DFT results

PET-MAD-S 1.6 (machine-learned potential) gives BaSrMg2Ag2 (Cmmm, orthorhombic) a formation energy of -0.22 eV per atom.

HSE06 gives La2Se2HF (P-6m2, hexagonal) a formation energy of -2.48 eV per atom.

RPA@r2SCAN predicts that Y2AlInN4 (Cmmm, orthorhombic) has a formation energy of -1.06 eV per atom.

HSE06 gives CsRb2TcO4 (I-42m, tetragonal) (remark: doubtful: the cells may be in different spin or electronic states, so their differences needn't come from the stated change) a formation energy of -1.53 eV per atom.